DFT results

| crystal | case | method | remark | result |
|---|---|---|---|---|
| clean (111) facet of Cu | (2,4-dimethylpentadienyl)(ethylcyclopentadienyl)ruthenium adsorbed on a full inhibitor layer of aniline (bound by aniline → C6H6N* + ½ H2; 5.4 per nm²), less one molecule per cell,, in-plane cell area 1.48 nm² | r2SCAN+rVV10 | - | shortest distance from the molecule's H to an inhibitor's C 2.61 Å; height of the precursor's Ru above the undisturbed layer's top heavy atom 3.7 Å; net Bader charge of the adsorbed molecule -0.01 e |
| TiN(111) with θ(O) = 1 at the next N sites and θ(H) = 1/3 on top of the O | reaction Ru(PhEt)(Et-chd) → Ru(PhEt)* + Et-chd (with further changes of bonds; Ru(PhEt)(Et-chd) = (1-ethyl-1,4-cyclohexadiene)(ethylbenzene)ruthenium), in-plane cell area 0.93 nm² | r2SCAN+rVV10 | not checked against measurements; other bonds change too | reaction energy (from the separated reactants to the separated products) 0.32 eV |
| clean (0001) facet of Ru | reaction [C2H3O2]* + Ru(C6H6)(chd) → [C2H3O2]Ru(C6H6)* + chd (Ru(C6H6)(chd) = (benzene)(1,3-cyclohexadiene)ruthenium) at a full inhibitor layer of acetic acid (bound by AcOH → C2H3O2* + ½ H2; 7.6 per nm²), less one molecule per cell,, at a gas pressure of 10 Pa, in a 1.57 nm² simulation cell | transition-state theory on optB88-vdW//r2SCAN+rVV10 | not checked against measurements; from a constrained structure, not a true saddle; with estimated vibrations | log10 of the net rate per site in s⁻¹, ignoring competing reactions (150 °C) -25.0; log10 of the net rate per site in s⁻¹, ignoring competing reactions (250 °C) -20.1; log10 of the net rate per site in s⁻¹, ignoring competing reactions (350 °C) -17.0 |
| amorphous HfO$_{2}$ with 6.7 OH/nm² | H2O adsorbed on a full inhibitor layer of butanoic acid (bound by nPrCOOH + OH* → C4H7O2* + H2O; 5.0 per nm²), in-plane cell area 1.19 nm² | optB88-vdW//r2SCAN+rVV10 | r2SCAN+rVV10 missed its lab check on layers' densities and losses; one patch of a glass that a learned potential made | molecular adsorption energy (negative if bound) -0.80 eV |
| α-cristobalite SiO$_{2}$(101) slab terminated with NH$_{2}$ at 4.9 groups/nm² | reaction N-H* + RuCp2 → N-Ru(C5H5)* + CpH (RuCp2 = bis(cyclopentadienyl)ruthenium), at a gas pressure of 10 Pa, in a 1.63 nm² simulation cell | transition-state theory on ωB97M-V//r2SCAN+rVV10 | not checked against measurements; the slab has a lower form; the surface is metastable, as it has a lower form | Arrhenius activation energy of desorption of the gaseous product (250 °C) 0.90 eV; log10 of the rate constant of desorption of the gaseous product in s⁻¹ (250 °C) 9.7 |
| clean (110) facet of W | reaction [C4H9S]* + WOCl4 → Cl* + [C4H9S]WOCl3 at a full inhibitor layer of butanethiol (bound by BuSH → C4H9S* + ½ H2; 6.1 per nm²), in-plane cell area 1.48 nm² | r2SCAN+rVV10 | not checked against measurements; from a constrained structure, not a true saddle; the top may be a constrained point on the way into the layer | transition-state energy (relative to the separated reactants) 2.53 eV |